First-principles data

PBEsol + Boltzmann transport run on Li2AgSn (space group F-43m) (remark: the same calculation in r2SCAN missed its lab check) finished: electron-phonon resistivity ρe-ph at T = 295 K = 8.43 μΩ cm, electron-phonon resistivity ρe-ph at T = 373 K = 10.9 μΩ cm, electron-phonon resistivity ρe-ph at T = 673 K = 20.2 μΩ cm
ωB97M-V//ωB97X-D3(BJ) run on gaseous InBr3(thf), name: tribromo(tetrahydrofuran)indium finished: energy of the optimised cation relative to the vertically ionised molecule = -0.94 eV, energy change on structural relaxation of the anion after vertical electron attachment = -1.27 eV
GGA-PBEsol run on Al-doped Σ5 (210)[001] symmetric tilt grain boundary in fcc Ir, areal solute density 1.21 atoms/nm² (remark: the same calculation in r2SCAN missed its lab check) finished: min. E_seg, E(most stable segregation site) − E(most stable site in bulk Ir) = -0.46 eV
r2SCAN meta-GGA run on magnesium oxide (space group Fm-3m), (110)-oriented surface, O site 1.42 Å under the highest surface atom, optimized 1×1 slab, 16.3 Å thick, cut between layers with spacing d = 1.48 Å, Mg + O termination at both top and bottom finished: outward displacement from the ideal bulk position = 0.02 Å, lateral displacement relative to the bulk-terminated position = 0.00 Å, net Bader charge = -1.68 e, minimum O-Mg distance = 1.995 Å
transition-state theory on ωB97M-V//r2SCAN+rVV10 run on a-Ta2O5 (4.7 OH/nm²), reaction O-H* + MoO2Br2 → O-MoO2Br* + HBr, A = 1.27 nm², P = 10 Pa (remark: r2SCAN+rVV10 missed its lab check on sticking probabilities; a lower path may exist; one patch of a glass that a learned potential made; the slab has a lower form; with estimated vibrations) finished: decadic logarithm of the reaction probability per incident molecule at 250 °C = 0.0
HSE06-D3(BJ)//r2SCAN+rVV10 run on a-Al2O3 (7.2 OH/nm²), reaction C3H9OSi* + H* → C3H10OSi at a full inhibitor layer of (dimethylamino)trimethylsilane (bound by SiMe3(NMe2) + H* → SiC3H9* + C2H7N; 2.7 per nm²), 1.11 nm² surface unit cell (remark: r2SCAN+rVV10 missed its lab check on layers' densities and losses; one patch of a glass that a learned potential made; the slab has a lower form) finished: reaction barrier = 0.61 eV, reaction energy excluding product desorption = 0.45 eV, reaction energy to the separated products = 1.65 eV, desorption energy of the gaseous by-product = 1.20 eV
HSE06 hybrid DFT run on wurtzite gallium nitride (space group P63mc), Ti_{Ga} defect, charge 0, spin 1/2, about Cs symmetry, nucleus: N with 3 Ga at 1.93 to 1.94 Å and 1 Ti at 2.01 Å, 2.01 Å from the atom with the most spin, mean of 2 alike finished: a_iso(¹⁴N) = -3.55 MHz, ¹⁴N anisotropic hyperfine constant b (A∥ = a + 2b) = 0.57 MHz, ¹⁴N NQCC = -1.66 MHz, electric field gradient asymmetry parameter = 0.18, net unpaired spin inside the atomic Voronoi polyhedron = 0.012 electrons, Ns↑ − Ns↓ in the atom's PAW sphere = -0.001 electrons
HSE06-D3(BJ)//r2SCAN+rVV10 run on otherwise H-saturated Si(001)(2×1), reaction SiCl4(g) → SiCl3* + Cl* (dissociative adsorption; SiCl3 goes to the Ge atom and Cl to the Si atom) at neighbouring atoms of two dimers in one row (bare Si and bare Ge), surface cell area 2.36 nm² (remark: not checked against measurements) finished: energy of adsorption before reaction, with negative values for bound states = -0.49 eV, reaction energy relative to the separated reactants = -2.73 eV
PBE0-D3(BJ)//ωB97X-D3(BJ) run on electron-impact cracking of PdCl2 gas to PdCl⁺ + Cl + 2e⁻ (remark: not checked against measurements) finished: thermochemical threshold at 0 K = 12.04 eV
r2SCAN with a full core hole run on non-crystalline InGaZnO4, O atom (neighbours Ga at 2.03 Å (which has 6 O), In at 2.12 Å (5 O), In at 2.18 Å (6 O), In at 2.50 Å (6 O)), non-defective cell, melt-quench realization 4, spectrum broadened by 1 eV, photon energies calibrated using the experimental ZnO peak (remark: not checked against measurements; a learned potential made the glass) finished: O K-edge σ_abs at peak 1 of 2 = 0.91 Mb, absolute height of the 2nd of 2 peaks in the oxygen K-edge absorption spectrum = 0.75 Mb
transition-state theory on optB88-vdW//r2SCAN+rVV10 run on amorphous SiO2 with 4.1 OH per nm², tricarbonyl(trimethylenemethane)ruthenium adsorbed on a full inhibitor layer of 1,2,4-triazole (bound by triazole + OH* → C2H2N3* + H2O; 3.4 per nm²), 1.45 nm² cell, gas at 10 Pa (remark: not checked against measurements; one patch of a glass that a learned potential made; the slab has a lower form; with estimated vibrations) finished: log10 of the equilibrium fractional coverage of the molecular (non-dissociated) precursor state at 250 °C, ignoring its reactions = -7.1
RPBE//rev-vdW-DF2 run on an adlayer of WCp on W(110), 1.14 nm² cell (remark: not checked against measurements) finished: average formation energy per adsorbed species at 0.9 per square nanometre, referred to solid tungsten and the gases CH4 and H2 = 5.95 eV, average formation energy per adsorbed species at 3.5 per square nanometre, referred to solid tungsten and the gases CH4 and H2 = 5.91 eV, average formation energy per adsorbed species at 5.3 per square nanometre, referred to solid tungsten and the gases CH4 and H2 = 7.23 eV
r2SCAN meta-GGA run on fluorine interstitial (F_i) in a-In-Ga-Zn-O with In:Ga:Zn = 3:1:1, EF at the CBM, referenced to ½F2 (remark: a learned potential made the glass; not checked against measurements) finished: standard deviation of the formation energy over sites, charge state -1 = 0.26 eV
HSE06 hybrid DFT run on Sn substituting for Ga, with H added, near the a-SiO2/a-InGaZnO4 interface, within non-crystalline InGaZnO4, 6.3 Å from interface no. 1 (remark: one site in one model; an unsure charge correction; not checked against measurements) finished: reaction energy of passivation with H2 as the atomic reservoir, EF at midgap of amorphous InGaZnO4 (negative if exothermic) = -1.81 eV
GGA-PBEsol run on monoclinic ZrO2 (space group P21/c), In on Zr's site, charge -1 finished: shortest In–O interatomic distance = 2.10 Å, In–O stretching force constant for the nearest O atom = 6.7 eV/Å², d(In–O) for the 2nd closest O atom = 2.13 Å, In–O stretching force constant for the 2nd nearest O atom = 5.5 eV/Å², d(In–O) for the 3rd nearest O atom = 2.18 Å, k_stretch(In–O) for the 3rd nearest O = 3.9 eV/Å²
r2SCAN+rVV10 run on Li and Si co-doped wurtzite GaN (8.33% and 16.7% of cation sites, respectively), σ = 0, single SQS configuration, Ga36Si8Li4N48 finished: effective CN of Ga = 3.9, d_mean(Ga), bond length = 1.934 Å, effective CN of Si = 3.9, d_mean(Si), bond length = 1.770 Å, effective CN of Li = 3.8, d_mean(Li), bond length = 1.992 Å
r2SCAN meta-GGA run on amorphous indium gallium oxide with an atomic In:Ga ratio of 1:2, Ga atom (neighbours O at 1.90, 1.91, 1.98, 2.00, 2.14 and 2.33 Å; nearest metal Ga at 2.99 Å), sample 2, generated by quenching, no defect introduced (remark: not checked against measurements; a learned potential made the glass) finished: Ga 1s binding energy shift in the initial-state approximation, relative to the Ga mean in the pristine film = -0.10 eV
HSE06 hybrid DFT run on wurtzite AlN (space group P63mc), Na on Al's site, charge -2 finished: Na–N interatomic distance (3 closest N neighbours) = 2.15 Å, harmonic sodium–nitrogen stretch constant for the 3 closest nitrogen atoms = 5.6 eV/Å², Na–N distance (4th nearest N atom) = 2.20 Å, Na–N stretching force constant for the 4th nearest N atom = 4.3 eV/Å²
r2SCAN+rVV10 run on freestanding HfO2 membrane with (011) faces and 8 cation layers, derived from the monoclinic P21/c polymorph, 1 O replaced by 2 Cl apiece on each surface per 37 Å² cell (remark: not checked against measurements) finished: surface energy γ (mean of both faces, relative to the crystal and free HCl and H2O at 0 K) = 0.71 J/m², E − E_ref (ref.: bulk monoclinic P21/c with isolated HCl and H2O at 0 K) = 206.6 meV per cation, substitution energy per O replaced with 2 Cl, relative to the clean slab, with HCl as reactant and H2O as by-product (negative if exothermic) = -2.962 eV, abs(E_vac(top face) − E_vac(bottom face)) = 0.00 eV, change in ionization potential relative to the bare film (from the bulk VBM, averaged over both surfaces) = 2.41 eV
r2SCAN+rVV10 run on Cl-covered Si(001)-2×1, reaction GeCl2(g) + Cl* → GeCl3* (insertion in a surface bond) at a surface Si atom, 2.36 nm² cell finished: out-of-plane dipole moment change per cell from the starting surface to the transition state (outward positive) = -0.13 e Å, Hirshfeld partial charge of the reacting Si at the TS = 0.06 e, Hirshfeld partial charge of the reacting Cl at the TS = -0.09 e, Hirshfeld partial charge of the reacting Ge at the TS = 0.27 e, change in the cell's outward dipole (with the products adsorbed, from the surface before the step) = -0.10 e Å
transition-state theory on r2SCAN-D4//PBE0-D3(BJ) run on gas-phase reaction Y(OEt)3 → YH(OEt)2 + MeCHO (remark: not checked against measurements; the saddle lies below the separated products) finished: decadic logarithm of k∞ in s⁻¹ at a temperature of 200 °C = -8.2, decadic logarithm of k∞ in s⁻¹ at a temperature of 300 °C = -3.4, decadic logarithm of k∞ in s⁻¹ at a temperature of 400 °C = 0.0
harmonic transition-state theory on rev-vdW-DF2 run on the reaction Ru(CH2CHCH2)2* + O* → Ru(CH2CHCH2)(CH2CCH2)* + OH* on Ru(0001) (remark: this method missed its lab check on barriers; the barrier may be far too high, as the path may not begin at the reactant's lowest pose) finished: log10(kf/s⁻¹) at 200 °C, per site at unit coverages = -5.5, log10(kf/s⁻¹) at 300 °C, per site at unit coverages = -2.1, log10(kf/s⁻¹) at 400 °C, per site at unit coverages = 0.2, log10 of the reverse rate coefficient in s⁻¹ per surface site at 300 °C, for unit coverages of the reacting species = 0.1
HSE06 on r2SCAN geometries run on non-crystalline In2O3, O atom (bonded to 4 In; 3.46 Å from the defect) at interstitial H (charge +1; as a hydroxyl; nearest metals In at 2.6 Å, In at 2.6 Å, In at 2.7 Å, In at 3.1 Å and In at 3.3 Å) (remark: such values missed their lab check; a learned potential made the glass; the sign means little, as η is near 1) finished: ¹⁷O QCC (C_Q) = 1.94 MHz
a collision-limit estimate on r2SCAN-D4//PBE0-D3(BJ) run on gas-phase reaction Ir(CO)3(NO) → Ir(CO)3 + NO (remark: not checked against measurements) finished: log10 of the upper limit to the high-pressure-limit rate constant (s⁻¹) at 200 °C = -4.8, log10 of the upper limit to the high-pressure-limit rate constant (s⁻¹) at 300 °C = -0.6, log10 of the upper limit to the high-pressure-limit rate constant (s⁻¹) at 400 °C = 2.4
PBE0-D3(BJ)/SMD//B3LYP-D4 run on solution-phase reaction SiF(SiH3)3 + NH3 → HF + Si(NH2)(SiH3)3 (solvent: water), pure water as a continuum only, non-dissociated solutes at 1 mol/L (remark: checked against only a few measurements; the continuum hydrates HF too weakly) finished: ΔrG(25 °C) = 60.1 kJ mol⁻¹
CCSD(T) with measured sublimation enthalpies and rev-vdW-DF2's formation energy of the solid run on reaction NbBr5(g) + Si2Cl6(g) + 11/2 H2(g) → NbSi2(s) + 5 HBr(g) + 6 HCl(g) finished: reaction enthalpy at 298 K = 5.08 eV
HSE06-D3(BJ) on r2SCAN+rVV10 geometries run on parallel bilayer of HfSe2 on GaSe in AbbA AbC stacking, anion positions in capital letters, lowest plane first, strained to remove the lattice mismatch (remark: not checked against measurements; sensitive to the layer spacing, which this method didn't relax) finished: stacking energy relative to AbbA BcA = 117.16 meV per unit cell
harmonic transition-state theory on RPBE//rev-vdW-DF2 run on surface reaction SiH4_ads → SiH3_ads + H_ads on single-crystal Mo(111) (remark: it probably has a faster way to split; no saddle was found on the path) finished: log10 of the reverse rate coefficient in s⁻¹ per surface site at 300 °C, for unit coverages of the reacting species = -0.6, log₁₀ of the surface reaction probability per collision from the gas phase at 300 °C = 0.0
harmonic transition-state theory on rev-vdW-DF2 run on reaction H2* → 2 H* on Al/Sc-terminated Al3Sc(111) precovered with 13.8 N per nm², 1.16 nm² surface supercell (remark: this method missed its lab check on clean surfaces' barriers; the surface itself rearranges; counts from the reactant's rearranged layer; the layer is metastable) finished: log10(reaction probability per collision from the gas) at 300 °C, site blocking by the layer ignored = -8.0
HSE06 hybrid DFT run on HZO (space group P-1), Gd_{Hf} defect, alloy with ordered site occupancies (remark: this charge state isn't settled) finished: dNN(Gd–O) at q = +1 = 2.19 Å, Gd displacement from the ideal lattice site, charge state +1 = 0.17 Å, dNN(Gd–O) at q = -1 = 2.20 Å, Gd displacement from the ideal lattice site, charge state -1 = 0.05 Å
r2SCAN-D4/SMD//B3LYP-D4 run on the aqueous cleavage of the Ge-Si bond of Ge(OSiH3)3-SiH3 (a cluster model of SiGe under its native oxide) by water, 3 further explicit waters, in pure water, direct path with no adduct (remark: this method missed its lab check; ωB97M-V's barriers for Ge and SiGe are far above those from measured etch rates) finished: Gibbs free energy of activation ΔG‡ at 25 °C for the greatest climb from the reactants or any previously reached minimum = 168.2 kJ mol⁻¹, base-10 logarithm of the per-bond Eyring rate (s⁻¹) in neat water at 25 °C = -16.7
optB88-vdW//rev-vdW-DF2 run on CH3N adsorbed on Si-terminated IrSi(011) (axes b < a < c) (remark: the same calculation in rev-vdW-DF2 missed its lab check) finished: formation energy relative to CH4(g), NH3(g) and H2(g) = 1.20 eV